DFT results

At the DFT-LDA level, TiNbRu₃Al in Amm2 (remark: doubtful: it includes the strain energy of another functional's geometry) shows a formation energy of -0.62 eV/atom. At the r²SCAN level, BaRh3Ga2 in P6/mmm shows a formation energy of -0.67 eV/atom. At the r²SCAN+rVV10 level, SrCa2LaRu in P4/mmm shows a formation energy of -0.02 eV/atom. At the r²SCAN+D3(BJ) level, RbOsF₆ in R-3m shows a formation energy of -2.42 eV/atom. At the HSE level, Ta₂Ga in I4/mmm (remark: doubtful: it includes the strain energy of another functional's geometry) shows a formation energy of -0.18 eV/atom. At the GGA-PBEsol level, CsYS₂ in P6₃/mmc shows a formation energy of -1.92 eV/atom. According to GGA-PBEsol, Zr₄PdHg in P4/mmm has a formation energy of -0.36 eV/atom. According to GGA-PBEsol, PdGe in P4/nmm has a formation energy of -0.46 eV/atom. According to r²SCAN-L, Cu₃Ti in Fm-3m has a formation energy of -0.05 eV/atom. According to DFT-LDA, Y₆AsPS₄ in C2/m (remark: doubtful: it includes the strain energy of another functional's geometry) has a formation energy of -2.12 eV/atom. At the HSE level, ordered Cs₀.₅Rb₀.₅BiS₂ in C2 shows a formation energy of -0.80 eV/atom. According to MACE-MPA-0 (machine-learned potential), BeCu₂Br₄ in I-42m has a formation energy of -0.72 eV/atom. According to DFT-LDA, InB₂N₂P in P3m1 has a formation energy of -0.03 eV/atom. According to r²SCAN+rVV10, PbZn₃Se₃Te in P3m1 has a formation energy of -0.60 eV/atom. At the DFT-LDA level, CrC₂ in P6/mmm (remark: not the ground state; doubtful) shows a formation energy of 0.86 eV/atom. At the r²SCAN level, Cs₄Cu₃AgPo₄ in I-42m shows a formation energy of -0.48 eV/atom. At the SevenNet-l3i5 (machine-learned potential) level, CsZnScF₆ in P312 shows a formation energy of -3.23 eV/atom. According to GGA-PBEsol, Cu₃Si₄ in I4/mmm has a formation energy of 0.22 eV/atom. At the vdW-DF2 level, LaPt4Pd in F-43m (remark: doubtful: it includes the strain energy of another functional's geometry) shows a formation energy of -0.67 eV/atom. According to HSE, Ta2Nb2MoP5 in P-6m2 (remark: doubtful: it includes the strain energy of another functional's geometry) has a formation energy of -1.04 eV/atom. At the r²SCAN+D3(BJ)-ATM level, Zr3Ti3Te4 in Amm2 shows a formation energy of -0.72 eV/atom. At the r²SCAN level, ordered In₀.₂₅Ga₀.₂₅Al₀.₅Sb₀.₅As₀.₅ in Cm shows a formation energy of -0.05 eV/atom. At the MACE-MPA-0 (machine-learned potential) level, NaLa2CsTe4 in P2/m shows a formation energy of -1.44 eV/atom. At the WC level, Rb₅CuO₂Te in P4/mmm (remark: doubtful: it includes the strain energy of another functional's geometry) shows a formation energy of -1.04 eV/atom.